crystal  theory  remark  adsorption energy at the step's foot, from the free atom (negative if bound) [eV]
lone Mo adatom at a square-microfaceted A step on Cu(111)  PBEsol  the same calculation in r2SCAN+rVV10 missed its lab check on metal adatoms; the adatom is metastable, as it's lower once it enters or rearranges the surface  -3.924